Calculated properties

B3LYP-D4/C-PCM with 12 explicit outer waters predicts that the monoanion [ScF4(H2O)2]⁻ in water solution (octahedral coordination, spin singlet) has a mean bond length ⟨Sc–F⟩ of 2.003 angstrom, a mean Sc–O(H2O) bond length of 2.214 angstrom, a hydrogen-bond number N_HB (donor: solute, acceptor: outer waters) of 4 and a count of accepted hydrogen bonds from outer-sphere water of 6.